Calculated properties

## CaBi2O6 in P-31m, No. 162, point defect V_O^{0}, 27-atom cell
r²SCAN results
max. displacement of host atoms: 0.433 Å

## ordered In0.375Ga0.125Al0.5N in P3m1, No. 156, point defect Ga_i^{0}, 48-atom cell
r²SCAN results
max. displacement of host atoms: 0.710 Å

## Ba5Sr4Ca4 in P-1, No. 2, point defect Ba_i^{0}, 26-atom cell
r²SCAN results
remark: doubtful: the cells may differ in a second way, such as a distortion that only some of them made, so their differences needn't come from the stated change
max. displacement of host atoms: 2.194 Å

## Y4Pd3Ge in Pmm2, No. 25, point defect H_i^{0}, 32-atom cell
r²SCAN results
max. displacement of host atoms: 0.124 Å

## WRuIr2O8 in Cmm2, No. 35, point defect H_i^{0}, 24-atom cell
r²SCAN results
max. displacement of host atoms: 0.319 Å

## ZnV2O6 in Amm2, neutral Zn-on-V antisite (7-fold site), 36-atom cell
r²SCAN results
max. displacement of host atoms: 0.392 Å

## Hf4NbN4 in I4/m, No. 87, point defect N_i^{0}, 36-atom cell
r²SCAN results
max. displacement of host atoms: 0.079 Å

## SiCl2 in Pnma, No. 62, point defect Si_i^{0}, 24-atom cell
r2SCAN+D3(BJ) results
max. displacement of host atoms: 1.434 Å

## NiAuAgIn2 in P3m1, No. 156, point defect B_i^{0}, 30-atom cell
PBEsol results
max. displacement of host atoms: 2.206 Å

## TiTaW14 in Cmmm, No. 65, point defect He_i^{0}, 32-atom cell
r²SCAN results
max. displacement of host atoms: 0.171 Å

## AuCuSi2 in P2/m, No. 10, point defect Si_Cu^{0}, 32-atom cell
PBEsol results
max. displacement of host atoms: 0.432 Å

## CaY8 in I4/mmm, No. 139, point defect N_i^{0}, 27-atom cell
r²SCAN results
max. displacement of host atoms: 0.196 Å